Ta(110) under 1.5% of biaxial compression; r2SCAN+rVV10; d-band centre of top-layer Ta relative to the Fermi level: 1.24 eV